First-principles data

Q: What does LAK on r2SCAN geometries give for an O atom (bonded to 3 Ga; 3.89 Å from the defect) at interstitial H (charge +1; as a hydroxyl; nearest metals Zn at 2.4 Å, Zn at 2.5 Å, Zn at 2.7 Å, Ga at 3.1 Å and Ga at 3.1 Å) in a-In–Ga–Zn–O with cation ratio In:Ga:Zn = 1:2:1 (remark: such values missed their lab check; a learned potential made the glass)?
A: The quadrupole coupling C_Q of ¹⁷O is 5.56 MHz.

Task: estimate the r2SCAN result for a substitutional niobium atom (Nb_Mo) in Mo in Im3̄m.
Answer: Bader charge of Nb 0.69 e, magnetic moment of Nb 0.0 μB, relaxation volume 2.0 Å³ and shortest Nb-Mo distance 2.75 Å

Task: estimate the ωB97M-V//PBE0-D3(BJ) result for the gas-phase reaction WO2(OH)2 → WO2(OH) + OH (remark: not checked against measurements).
Answer: bond dissociation enthalpy at 298 K 487.0 kJ/mol, Gibbs energy of reaction at 298 K and 1 bar 437 kJ/mol, Gibbs energy of reaction at 500 K and 1 bar 403 kJ/mol and Gibbs energy of reaction at 700 K and 1 bar 370 kJ/mol

Q: What does r2SCAN+rVV10 give for the reaction Hf(NMe2)4 → Hf(NMe2)3* + NMe2* (Hf(NMe2)4 = tetrakis(dimethylamido)hafnium) at a full inhibitor layer of hexafluoroacetylacetone (enol) (bound by Hhfac → C5HO2F6* + ½ H2; 2.5 per nm²) on clean (0001) surface of ruthenium (1.57 nm² cell) (remark: not checked against measurements; an unconfirmed saddle; the inhibitors move aside, over an unknown barrier)?
A: The transition-state energy (relative to the separated reactants) is 1.17 eV, the activation barrier (from the adsorbed state) is 2.04 eV and the shift of the transition-state energy by the inhibitor (inhibited less uninhibited surface, each at its best site) is 4.36 eV.

Task: estimate the scalar-relativistic r2SCAN result for a single gas-phase pair of neutral Nb and Cs atoms (lowest electronic state found, positive if the Cs end is positive).
Answer: dipole moment (0.8 Å apart) 2.39 D, dipole moment (0.9 Å apart) 3.31 D, dipole moment (1 Å apart) 3.46 D, dipole moment (1.1 Å apart) 2.71 D, dipole moment (1.2 Å apart) 1.72 D and dipole moment (1.3 Å apart) 0.65 D

Q: What does PBE0-D3(BJ) give for gaseous [Hf(NEtMe)4]2?
A: The shortest Hf-N distance (centre to ligand) is 2.038 Å, the longest Hf-N distance (centre to ligand) is 2.444 Å, the intrinsic atomic orbital charge on the central Hf is 1.37 e, the Bader charge on the central Hf is 2.48 e and the distance between the two central atoms is 3.690 Å.

Q: What does rev-vdW-DF2//r2SCAN+rVV10 give for the reaction Zr(C2H5)2* + F* + C2H6(g) → Zr(C2H5)3* + HF(g) at a top Zr atom (originally bonded to already come out onto the surface, 6.4 Å from its site, and has 6 F) on fluorinated (1̄11) surface of monoclinic ZrO₂ with 18.0 F atoms per nm² (in a rebuilt form of the surface, 1.33 nm² cell) (remark: not checked against measurements; includes a rearrangement of the surface; the surface has many rebuilt forms, and lower ones may exist; the surface is metastable, as it has a lower form)?
A: The reaction energy of the ligand's uptake is 2.64 eV.

Q: What does r2SCAN give for polar Pca2₁ HfO₂ with cation-site fractions of 3.12% La and 3.12% Nb (stress-free, one quasi-random Hf30LaNbO64 cell, uniform polarization reversal with the polar and spacer layers swapping roles) (remark: the same calculation in r2SCAN+rVV10 missed its lab check; another path to the same state is lower; real films switch at far lower fields)?
A: The intrinsic coercive field from the path's steepest slope (forward) is 16.3 MV/cm and the intrinsic coercive field from the path's steepest slope (backward) is 13.4 MV/cm.

Task: estimate the r2SCAN result for Sn solute atom at a CSL interface of Cu(111) and Ti(0001) (one solute atom per 0.66 nm², matched at 4:3 surface cells, rotated by 30°, Ti strained by -0.6% and -0.6%) (remark: not checked against measurements; an idealized interface, with no sites tried inside the Ti).
Answer: segregation energy from a substitutional site in bulk Cu (negative if bound) (most stable site) -0.25 eV

Q: What does transition-state theory on RPBE//r2SCAN+rVV10 give for the reaction O-H* + (O)2SiH(NMe2)* → (O)3SiH* + HNMe2 (later ligand exchange; following O-H* + SiH(NMe2)3 → O-SiH(NMe2)2* + HNMe2 and then O-H* + O-SiH(NMe2)2* → (O)2SiH(NMe2)* + HNMe2; the grafted Si is bonded to two O of the surface) on amorphous SiO₂ with 4.1 OH/nm² (1.45 nm² cell) (remark: r2SCAN+rVV10 missed its lab check on barriers; may be largely strain; one patch of a glass that a learned potential made; the products lie above the transition state)?
A: The log10 of the rate constant of crossing the barrier in s⁻¹ (100 °C) is 1.2, the log10 of the rate constant of crossing the barrier in s⁻¹ (200 °C) is 3.4, the log10 of the rate constant of crossing the barrier in s⁻¹ (300 °C) is 4.9 and the log10 of the rate constant of crossing the barrier in s⁻¹ (400 °C) is 5.9.

Q: What does PBEsol on HSE06 geometries give for the vacancy–silicon complex (V_O–Si_Al) in α-Al₂O₃ (charge 0, spin 1/2, about C1 symmetry, nucleus: O with 4 Al at 1.83 to 2.02 Å, 4.35 Å from the atom with the most spin) (remark: this charge is never the stable one)?
A: The isotropic ¹⁷O hyperfine coupling a is -79.4 MHz, the axial ¹⁷O hyperfine coupling b (A∥ = a + 2b) is -7.02 MHz, the quadrupole coupling eQVzz/h of ¹⁷O is 2.21 MHz and the net spin on the atom (in its Voronoi cell) is 0.053 electrons.

Q: What does ωB97M-V//ωB97X-D3(BJ) give for gaseous SiFBr3 (name: tribromofluorosilane) (remark: not checked against measurements)?
A: The adiabatic electron affinity is 1.06 eV and the anion vertical detachment energy is 2.85 eV.